Simulation summary

Task: estimate the a mean-field microkinetic model on rev-vdW-DF2 (worse than guessing on published processes) result for thermal Rh ALD (Rh(C2H4)2(acac) + HCHO) on Rh(111) (doses: 10 Pa for 2 s then 100 Pa for 10 s, with 5 s purges, acac: acetylacetonate) (remark: this model missed its lab check; the model has no sink for the precursor's carbon, so any that stays limits growth; self-limited growth, with solid C favoured).
Answer: net Rh growth per cycle (300 °C) 0.95 atoms/nm² and net Rh growth per cycle (400 °C) 2.3 atoms/nm²

Task: estimate the a mean-field microkinetic model on optB88-vdW//rev-vdW-DF2 (worse than guessing on published processes) result for plasma-free, thermal ALD of MnP-type RhSi on its own Si-terminated (011) face (indexed with b < a < c), dosing Rh(CO)2Cp before SiH3Cl (doses: 10 Pa for 2 s then 100 Pa for 10 s, with 5 s purges) (remark: this model missed its lab check; the model has no sink for the precursor's carbon, so any that stays limits growth; some by-products' volatility is assumed; no growth of RhSi, with solid SiC favoured; that may be false, as this functional puts deposition too far uphill).
Answer: net Rh growth per cycle (100 °C) 0.00 atoms/nm², net Si growth per cycle (100 °C) 0.00 atoms/nm², net Rh growth per cycle (200 °C) 0.00 atoms/nm² and net Si growth per cycle (200 °C) 0.00 atoms/nm²